Simulation summary

Within transition-state theory on r2SCAN+rVV10, the reaction Si-H* + RuO4 → Si-(RuO4·H)* on Si(110), with one H on each top Si atom (1.25 nm² cell, gas at 10 Pa) (remark: this method missed its lab check on sticking probabilities; a lower path may exist; a lower, reacted state exists; an electron probably moves on adsorption) is found to have a log₁₀ of the net reaction rate per surface site (s⁻¹) at 150 °C, side reactions ignored of 2.5, a log₁₀ of the net reaction rate per surface site (s⁻¹) at 250 °C, side reactions ignored of 2.2, a log₁₀ of the net reaction rate per surface site (s⁻¹) at 350 °C, side reactions ignored of 2.1 and a log₁₀ of the net reaction rate per surface site (s⁻¹) at 450 °C, side reactions ignored of 2.0.
Within rev-vdW-DF2//r2SCAN+rVV10, the reaction MoOF3* + H2 → MoHOF2* + HF on wurtzite CoO(0001) with 5.7 bridging OH per nm² (a model of cobalt's native oxide), carrying the product of MoOF4 → MoOF3* + F* (1.40 nm² cell) (remark: not checked against measurements; the precursor's own reaction is doubtful; this method nearly closes the oxide's gap) is found to have a ΔE$_{r}$ for non-interacting reactants going to non-interacting products of 1.49 eV and an E(separated products) − E(separated reactants), with the surface annealed of 1.13 eV.